Calculations on the point defect Pt_Sc in ordered Sc0.125Al0.875N [Cm, no. 8] (chemically ordered alloy) with DD-RSH-CAM yield a distance from the Pt atom to its nearest neighbour, N (charge +3) of 1.89 Å, a displacement of the Pt atom from the lattice site (charge +3) of 0.09 Å, a distance from the Pt atom to its nearest neighbour, N (charge +2) of 1.95 Å, a displacement of the Pt atom from the lattice site (charge +2) of 0.11 Å, a distance from the Pt atom to its nearest neighbour, N (charge +1) of 1.99 Å and a displacement of the Pt atom from the lattice site (charge +1) of 0.05 Å.